DFT results

La2O2(O2) (space group Amm2)
functional: DFT (r2SCAN)
number of electrons in occupied 5d states per La atom: 1.1
occupied La 5d band center relative to the valence band maximum: -2.52 eV
number of electrons in occupied 4f states per La atom: 0.2
occupied La 4f band center relative to the valence band maximum: -1.65 eV
number of electrons in occupied 2p states per O atom: 4.5
occupied O 2p band center relative to the valence band maximum: -2.44 eV

CuAuAl<sub>4</sub> (space group P4/mmm, No. 123)
functional: DFT (r2SCAN)
number of electrons in occupied 3d states per Cu atom: 9.7
band center ε_3d − E<sub>F</sub> of occupied Cu states: -4.29 eV
number of electrons in occupied 5d states per Au atom: 9.5
band center ε_5d − E<sub>F</sub> of occupied Au states: -6.28 eV
number of electrons in occupied 3p states per Al atom: 2.2
band center ε_3p − E<sub>F</sub> of occupied Al states: -3.67 eV

Ba<sub>7</sub>Cu<sub>3</sub> (space group P6<sub>3</sub>mc, No. 186)
functional: DFT (r2SCAN)
number of electrons in occupied 5p states per Ba atom: 6.0
band center ε_5p − E<sub>F</sub> of occupied Ba states: -14.51 eV
number of electrons in occupied 3d states per Cu atom: 9.9
band center ε_3d − E<sub>F</sub> of occupied Cu states: -2.75 eV

ZrNbGa<sub>6</sub> (space group P4/mmm, No. 123)
functional: DFT (r2SCAN)
number of electrons in occupied 4d states per Zr atom: 3.4
band center ε_4d − E<sub>F</sub> of occupied Zr states: -2.31 eV
number of electrons in occupied 4d states per Nb atom: 4.5
band center ε_4d − E<sub>F</sub> of occupied Nb states: -2.44 eV
number of electrons in occupied 4s states per Ga atom: 1.0
band center ε_4s − E<sub>F</sub> of occupied Ga states: -6.59 eV

Tl<sub>5</sub>SbS<sub>6</sub> (space group C2/m, No. 12)
functional: r²SCAN+rVV10
number of electrons in occupied 3p states per S atom: 4.6
occupied S 3p band center relative to the valence band maximum: -2.91 eV

ScFePd<sub>4</sub>Ga<sub>2</sub> (space group P4/mmm, No. 123)
functional: DFT (r2SCAN)
number of electrons in occupied 3d states per Sc atom: 1.7
band center ε_3d − E<sub>F</sub> of occupied Sc states: -3.03 eV
number of electrons in occupied 3d states per Fe atom: 6.5
band center ε_3d − E<sub>F</sub> of occupied Fe states: -3.41 eV
number of electrons in occupied 4d states per Pd atom: 9.3
band center ε_4d − E<sub>F</sub> of occupied Pd states: -3.67 eV

CrMnFeSb (space group F-43m, No. 216)
functional: DFT (r2SCAN)
number of electrons in occupied 3d states per Cr atom: 5.2
band center ε_3d − E<sub>F</sub> of occupied Cr states: -2.85 eV
number of electrons in occupied 3d states per Mn atom: 5.7
band center ε_3d − E<sub>F</sub> of occupied Mn states: -3.01 eV
number of electrons in occupied 3d states per Fe atom: 7.1
band center ε_3d − E<sub>F</sub> of occupied Fe states: -1.86 eV

La<sub>11</sub>Co<sub>4</sub>In<sub>9</sub> (space group P2/m, No. 10)
functional: DFT (r2SCAN)
number of electrons in occupied 5s states per In atom: 1.2
band center ε_5s − E<sub>F</sub> of occupied In states: -5.45 eV
number of electrons in occupied 5p states per In atom: 2.1
band center ε_5p − E<sub>F</sub> of occupied In states: -1.61 eV

Au<sub>3</sub>In<sub>2</sub>Sn<sub>2</sub> (space group C2/m, No. 12)
functional: DFT (r2SCAN)
number of electrons in occupied 5s states per Sn atom: 1.7
band center ε_5s − E<sub>F</sub> of occupied Sn states: -7.01 eV
number of electrons in occupied 5p states per Sn atom: 2.5
band center ε_5p − E<sub>F</sub> of occupied Sn states: -3.39 eV

La8PtGe5 (space group I-4)
functional: DFT (r2SCAN)
number of electrons in occupied 4s states per Ge atom: 1.4
band center ε_4s − E<sub>F</sub> of occupied Ge states: -7.62 eV
number of electrons in occupied 4p states per Ge atom: 3.0
band center ε_4p − E<sub>F</sub> of occupied Ge states: -1.43 eV

Pd<sub>6</sub>AuSb<sub>2</sub> (space group C2/m, No. 12)
functional: DFT (r2SCAN)
number of electrons in occupied 5p states per Sb atom: 3.2
band center ε_5p − E<sub>F</sub> of occupied Sb states: -4.58 eV

Rb<sub>2</sub>SbBr<sub>6</sub> (rubidium hexabromoantimonate(IV)) (space group Fm-3m, No. 225)
functional: r²SCAN+rVV10
number of electrons in occupied 4p states per Rb atom: 6.0
band center ε_4p − E<sub>F</sub> of occupied Rb states: -10.52 eV
number of electrons in occupied 5s states per Sb atom: 1.7
band center ε_5s − E<sub>F</sub> of occupied Sb states: -9.19 eV
number of electrons in occupied 5p states per Sb atom: 2.3
number of electrons in occupied 4p states per Br atom: 5.4

Ba<sub>3</sub>Ga<sub>2</sub>Ge<sub>2</sub> (space group C2/m, No. 12)
functional: DFT (r2SCAN)
number of electrons in occupied 4s states per Ge atom: 1.6
band center ε_4s − E<sub>F</sub> of occupied Ge states: -7.89 eV
number of electrons in occupied 4p states per Ge atom: 3.6
band center ε_4p − E<sub>F</sub> of occupied Ge states: -1.73 eV

Sc2Pt2GaGe3 (space group Cm)
functional: DFT (r2SCAN)
number of electrons in occupied 3d states per Sc atom: 1.9
band center ε_3d − E<sub>F</sub> of occupied Sc states: -2.36 eV
number of electrons in occupied 5d states per Pt atom: 8.9
band center ε_5d − E<sub>F</sub> of occupied Pt states: -4.14 eV
number of electrons in occupied 4s states per Ga atom: 1.2
band center ε_4s − E<sub>F</sub> of occupied Ga states: -6.77 eV

Y3CrB7 (space group Cmcm)
functional: DFT (r2SCAN)
number of electrons in occupied 4d states per Y atom: 2.0
band center ε_4d − E<sub>F</sub> of occupied Y states: -2.97 eV
number of electrons in occupied 3d states per Cr atom: 4.9
band center ε_3d − E<sub>F</sub> of occupied Cr states: -2.17 eV
number of electrons in occupied 2p states per B atom: 2.5
band center ε_2p − E<sub>F</sub> of occupied B states: -3.54 eV

Ba<sub>3</sub>Sr<sub>3</sub>Sb<sub>4</sub>As<sub>2</sub> (space group P-62m, No. 189)
functional: r²SCAN+rVV10
number of electrons in occupied 4s states per As atom: 1.8
occupied As 4s band center relative to the valence band maximum: -9.92 eV
number of electrons in occupied 4p states per As atom: 4.5
occupied As 4p band center relative to the valence band maximum: -1.87 eV